Calculated properties

Crystal & Symmetry & Method & Energy difference ΔE with respect to the Immm ordered configuration [meV/atom] \\
\hline
ordered Ge$_{0.25}$Si$_{0.75}$O$_2$ & Pmmm, no. 47 & DFT-PBEsol & 7.859 \\